At the r2SCAN molecular dynamics level, the recoil ejection of SiI from the surface of H-terminated Si(100)-(2×1) (initially one H per dimer atom) with 1.7 H atoms per nm² replaced by I (kick along the outward normal to the group SiI as a whole, which has 3 Si-Si bonds to the surface and whose Si lies 2.28 Å below the highest atom, 1.18 nm² cell at 0 K, one trajectory after a recoil of 31.24 eV, the departing fragment being the kicked atoms with any ligands that hung on them, less any that have broken away) shows a rise of the departing fragment at 62.64 fs of 3.55 Å and a rise of the departing fragment at 72.18 fs of 4.04 Å.
At the r2SCAN molecular dynamics level, the recoil ejection of MoS from the surface of initially clean Mo(110) with 1.2 S atoms added per nm² (kick along the outward normal to the group MoS as a whole with ligands that it shared with its neighbours, which has 10 Mo-Mo and 3 S-Mo bonds to the surface and whose Mo lies 1.66 Å below the highest atom, 0.84 nm² cell at 0 K, one trajectory after a recoil of 10.77 eV, the departing fragment being the kicked atoms with any ligands that hung on them, less any that have broken away) shows a rise of the departing fragment at 14.31 fs of 0.56 Å, a rise of the departing fragment at 28.76 fs of 1.05 Å, a rise of the departing fragment at 47.12 fs of 1.56 Å, a rise of the departing fragment at 69.28 fs of 2.05 Å, a rise of the departing fragment at 101.69 fs of 2.53 Å and a rise of the departing fragment at 169.54 fs of 3.04 Å.
At the r2SCAN molecular dynamics level, the recoil ejection of Ga(OH) from the surface of reconstructed amorphous InGaZnO4 with OH (kick along the outward normal to the group Ga(OH) as a whole, which has 3 Ga-O bonds to the surface and whose Ga lies 2.48 Å below the highest atom, 1.16 nm² cell at 0 K, one trajectory after a recoil of 16.61 eV, the departing fragment being the kicked atoms with any ligands that hung on them, less any that have broken away) (remark: may be off, as the trajectory didn't conserve energy well; a learned potential made the glass) shows a rise of the departing fragment at 82.23 fs of 3.53 Å, a rise of the departing fragment at 100.23 fs of 4.01 Å, a rise of the departing fragment at 121.23 fs of 4.53 Å, a rise of the departing fragment at 143.43 fs of 5.00 Å, a rise of the departing fragment at 172.35 fs of 5.52 Å and a rise of the departing fragment at 205.35 fs of 6.00 Å.
According to r2SCAN molecular dynamics, the recoil ejection of GaCl from the surface of GaN(0001) carrying 3 Cl per 4 outermost Ga (kick along the outward normal to the group GaCl as a whole with ligands that it shared with its neighbours, which has 3 Ga-N, 1 Ga-Cl and 1 Cl-Ga bonds to the surface and whose Ga lies 2.12 Å below the highest atom, 1.05 nm² cell at 0 K, one trajectory after a recoil of 8.724 eV, the departing fragment being the kicked atoms with any ligands that hung on them, less any that have broken away) (remark: may be off, as the trajectory didn't conserve energy well) has a rise of the departing fragment at 14.48 fs of 0.56 Å, a rise of the departing fragment at 30.21 fs of 1.07 Å, a rise of the departing fragment at 49.86 fs of 1.56 Å, a rise of the departing fragment at 75.12 fs of 2.04 Å, a rise of the departing fragment at 106 fs of 2.50 Å and a rise of the departing fragment at 148.1 fs of 3.02 Å.